Computed values

InAl3Ga2As6 (space group P3m1); GGA-PBEsol; excess enthalpy over a mechanical mixture of P3m1 InGa5As6 and P3m1 InAl5As6 1.372 meV atom⁻¹
InAl4GaAs6 (space group P3m1); DFT-LDA (remark: doubtful: it includes the strain energy of another functional's geometry); excess enthalpy over a mechanical mixture of P3m1 InGa5As6 and P3m1 InAl5As6 0.512 meV atom⁻¹